crystal  system  theory  remark  distance from the projectile to the nearest atom at 32.2 fs [angstrom]  distance from the projectile to the nearest atom at 42.5 fs [angstrom]  distance from the projectile to the nearest atom at 77.8 fs [angstrom]  distance from the projectile to the nearest atom at 129.4 fs [angstrom]  distance from the projectile to the nearest atom at 198.4 fs [angstrom]  distance from the projectile to the nearest atom at 258.4 fs [angstrom]
initially bare Si(100), with buckled dimers (p(2×2)), after adding 13.5 F per nm²  one impact of a neutral 35 eV Ar atom, incident along the normal, on a line that passes 0.72 Å from F 1.0 Å above the top and 1.81 Å from Si 0.2 Å below the top, slab at 0 K, depths below the host's highest atom, negative above it  r2SCAN molecular dynamics  one trajectory, not a mean  2.07  1.91  2.52  2.63  3.02  3.20